r2SCAN+rVV10 run on Cr1 Mo2 Se2 Te4 [R3m, rhombohedral] finished: incompressibility = 43 GPa
r2SCAN+rVV10 run on Cl8 Sn3 Tl2 [C2/m, monoclinic] finished: avg. Bader charge (Tl) = 0.77 e, avg. Bader charge (Sn) = 1.31 e, avg. Bader charge (Cl) = -0.69 e